- Y5PtSe4 (I4/mmm): PET-OMat-S (machine-learned potential) (remark: without LO-TO splitting) highest zone-center phonon 195 cm⁻¹
- Au$_2$Cu$_3$ (I4/mmm, No. 139): PET-OMat-S (machine-learned potential) (remark: without LO-TO splitting) highest zone-center phonon 195 cm⁻¹
- ZrPd$_3$ (I4/mmm, No. 139): LDA (remark: without LO-TO splitting) highest zone-center phonon 197 cm⁻¹
- CaY$_2$Te$_3$ (Immm, No. 71): PBEsol (remark: without LO-TO splitting) highest zone-center phonon 208 cm⁻¹
- InGa4As4Sb (Cm): PBEsol (remark: without LO-TO splitting) highest zone-center phonon 256 cm⁻¹
- VIr$_2$Al$_8$ (Immm, No. 71): PBEsol (remark: without LO-TO splitting) highest zone-center phonon 394 cm⁻¹
- RbAlS$_2$ (Ama2, No. 40): PBEsol (remark: without LO-TO splitting) highest zone-center phonon 528 cm⁻¹
- In4AlP3Sb2 (I-4m2): PBEsol (remark: without LO-TO splitting) highest zone-center phonon 337 cm⁻¹
- NaLiTe (P4/nmm, No. 129): PET-OMAD-S (machine-learned potential) (remark: without LO-TO splitting) highest zone-center phonon 354 cm⁻¹
- LuScS$_2$Br$_2$ (Pmm2, No. 25): rVV10 (remark: without LO-TO splitting) highest zone-center phonon 324 cm⁻¹
- CoZnSn (Ama2, No. 40): PBEsol (remark: without LO-TO splitting) highest zone-center phonon 295 cm⁻¹
- SrYZn$_2$Ga$_2$ (P-3m1, No. 164): PBEsol (remark: without LO-TO splitting) highest zone-center phonon 208 cm⁻¹